DFT results

Crystal  Symmetry  System  Method  net spin moment [μB/atom]  observed
TiRhNiCu  Pmmm  lattice fixed to that of HfRhNiCu  WC  0.00  -
D019 WCo₃  -  +3% biaxial strain parallel to (101̄0), zero out-of-plane strain  r²SCAN+rVV10  0.50  -
Mg₂EuAs₂  P3̄m1  (0001) in-plane biaxial strain of -1%  PBEsol+D3(BJ)+U  1.40  -
Heusler NbCo₂Sn  -  -  vdW-DF-cx  0.41  saturation moment per atom = 0.172 μB
CaRh₂O₆  P3̄1m  -  WC  0.18  -
FeCu4S4  I-42m  at 1.5 GPa  DFT-r2SCAN  0.44  -
LiNi₂IO₆  R3  -  CAM-B3LYP  0.00  -
Fe₃IrN  Pm3̄m  -  r²SCAN+rVV10  1.88  -